Calculated properties

At the PET-OMAD-S (machine-learned potential) level, the (110) surface of SnGe in F-43m (4.4 Å film, hydrogen-capped) shows a surface energy γ relative to the bulk crystal and gas-phase H₂ of 0.402 J/m2.